First-principles data

| Compound | Space group | System | Functional | Remark | Result |
|---|---|---|---|---|---|
| ScHfP2 | C2/m | - | DFT-LDA | - | electronic density of states near the Fermi level (within about 0.4 eV) 0.352 states/eV per atom |
| FeIr3 | P2/m | - | DFT-LDA | - | electronic density of states near the Fermi level (within about 0.4 eV) 1.066 states/eV per atom; maximum local spin moment 2.602 μB |
| Re2NiSn3 | Cmmm | - | optPBE-vdW | - | electronic density of states near the Fermi level (within about 0.4 eV) 0.588 states/eV per atom |
| Mg2CoCu3 | R-3m | - | HISS | - | electronic density of states near the Fermi level (within about 0.4 eV) 0.406 states/eV per atom; Γ-point frequency of the computational cell's topmost phonon branch 312.6 cm^-1 |
| Sr2Pt2Ga | C2/m | - | HISS | - | electronic density of states near the Fermi level (within about 0.4 eV) 0.341 states/eV per atom |
| Ru4Al3Ge | Im-3m | - | WC | - | electronic density of states near the Fermi level (within about 0.4 eV) 0.632 states/eV per atom |
| W2TiMoTe8 | P-6m2 | +1.5% uniaxial strain along [11-20] | r²SCAN+rVV10 | - | electronic density of states near the Fermi level (within about 0.4 eV) 0.220 states/eV per atom; strain energy per atom 1.864 meV/atom; uniaxial stress (+ tensile, − compressive) 1.536 GPa |
| elemental gallium | P-1 | - | GGA-PBEsol | - | electronic density of states near the Fermi level (within about 0.4 eV) 0.367 states/eV per atom |
| Ti3Ta6MoW2 | Immm | - | GGA-PBEsol | - | electronic density of states near the Fermi level (within about 0.4 eV) 1.164 states/eV per atom; shear modulus (VRH average) 75.33 GPa; VRH Young's modulus 200.3 GPa; Γ-point frequency of the computational cell's topmost phonon branch 236.9 cm^-1; enthalpy of mixing ΔH_mix from the Immm end members TiTa2Mo and TiTa2W 0.364 meV/atom; Poisson's ratio from the Hill-averaged bulk and shear moduli 0.330 |
| LaMo5 | P4/mmm | - | SOGGA | - | electronic density of states near the Fermi level (within about 0.4 eV) 0.999 states/eV per atom |
| ordered BaZn0.5Cd1.5AlSi | C2 | - | r²SCAN+D3(BJ) | - | electronic density of states near the Fermi level (within about 0.4 eV) 0.287 states/eV per atom |
| Nb10SnPb | C2/m | -2.25% uniaxial strain along [100] | r²SCAN+SOC | - | electronic density of states near the Fermi level (within about 0.4 eV) 0.789 states/eV per atom; strain energy per atom 3.909 meV/atom; uniaxial stress (+ tensile, − compressive) -3.107 GPa |
| VS2 | P42/mnm | - | r²SCAN+SOC | - | electronic density of states near the Fermi level (within about 0.4 eV) 0.794 states/eV per atom |
| MgScB4 | Pmmm | 1 + 1 superlattice | DFT-LDA | - | electronic density of states near the Fermi level (within about 0.4 eV) 0.200 states/eV per atom |
| Ti2TaMoNb2C6 | C2 | - | DFT-LDA | - | electronic density of states near the Fermi level (within about 0.4 eV) 0.351 states/eV per atom |
| TiV2C2N | C2 | - | SOGGA11 | - | electronic density of states near the Fermi level (within about 0.4 eV) 0.596 states/eV per atom; enthalpy of mixing ΔH_mix from the Immm end members Ti3C2N and V3C2N 9.243 meV/atom |
| K3Co2BiO6 | C2/m | - | GGA-PBEsol | not the ground state | electronic density of states near the Fermi level (within about 0.4 eV) 0.674 states/eV per atom; DOS spin polarization near EF -60.79 %; Γ-point frequency of the computational cell's topmost phonon branch 472.4 cm^-1; maximum local spin moment 2.606 μB |
| CdSnGe2As4 | I-4 | - | HSE06 hybrid DFT | - | electronic density of states near the Fermi level (within about 0.4 eV) 0.333 states/eV per atom |
| Si3P4 | Fd-3m | - | PBEsol+D3(BJ) | doubtful | electronic density of states near the Fermi level (within about 0.4 eV) 0.367 states/eV per atom |
| Ga2BiSbS4 | P2 | - | GGA-PBEsol | - | electronic density of states near the Fermi level (within about 0.4 eV) 0.127 states/eV per atom; shear modulus (VRH average) 19.76 GPa; VRH Young's modulus 54.44 GPa; Γ-point frequency of the computational cell's topmost phonon branch 345.0 cm^-1; Poisson's ratio from the Hill-averaged bulk and shear moduli 0.377; speed of sound (longitudinal, polycrystalline) 4.192 km/s |
| YZrSn2 | Pm | - | GGA-PBEsol | - | electronic density of states near the Fermi level (within about 0.4 eV) 0.453 states/eV per atom; Γ-point frequency of the computational cell's topmost phonon branch 214.7 cm^-1 |
| Ti2MoAlC2 | P3m1 | - | GGA-PBEsol | - | electronic density of states near the Fermi level (within about 0.4 eV) 0.370 states/eV per atom; shear modulus (VRH average) 140.5 GPa; VRH Young's modulus 337.7 GPa; C11 382.8 GPa; C12 85.89 GPa; C13 110.4 GPa |
| LaAgIn5 | P4/mmm | - | GGA-PBEsol | - | electronic density of states near the Fermi level (within about 0.4 eV) 0.434 states/eV per atom |
| YZn2 | Imma | - | r2SCAN meta-GGA | - | electronic density of states near the Fermi level (within about 0.4 eV) 0.589 states/eV per atom; shear modulus (VRH average) 46.49 GPa; VRH Young's modulus 115.0 GPa; Γ-point frequency of the computational cell's topmost phonon branch 201.5 cm^-1; Poisson's ratio from the Hill-averaged bulk and shear moduli 0.237; speed of sound (longitudinal, polycrystalline) 4.676 km/s |
| TaCr2 | I41/amd | - | MS-PBEl | - | electronic density of states near the Fermi level (within about 0.4 eV) 0.965 states/eV per atom |
| TaVIr10 | C2/m | - | mBEEF | - | electronic density of states near the Fermi level (within about 0.4 eV) 0.653 states/eV per atom |
| W2ZrMoS8 | P3m1 | on the lattice of W2TiMoS8 | TASK | - | electronic density of states near the Fermi level (within about 0.4 eV) 0.107 states/eV per atom |
| Hf2NbRh6Zn3 | Immm | - | DFT-LDA | - | electronic density of states near the Fermi level (within about 0.4 eV) 0.459 states/eV per atom |
| La2YFe3Si6 | C2/m | +3.38% shear strain between [100] and [010] | r²SCAN+SOC | - | electronic density of states near the Fermi level (within about 0.4 eV) 0.700 states/eV per atom; strain energy per atom 4.032 meV/atom; shear component of the stress tensor 2.223 GPa |
| ordered W1.5Mo0.5SiC3 | P3m1 | - | GGA-PBEsol | - | electronic density of states near the Fermi level (within about 0.4 eV) 0.482 states/eV per atom |
| ordered Ta0.5Nb0.5N | P-62m | - | rMS-RPBEl | - | electronic density of states near the Fermi level (within about 0.4 eV) 0.088 states/eV per atom |
| Cr2MoFe6Si3 | Immm | - | GGA-PBEsol | - | electronic density of states near the Fermi level (within about 0.4 eV) 1.018 states/eV per atom; DOS spin polarization near EF 78.36 %; Γ-point frequency of the computational cell's topmost phonon branch 387.4 cm^-1; maximum local spin moment 1.486 μB |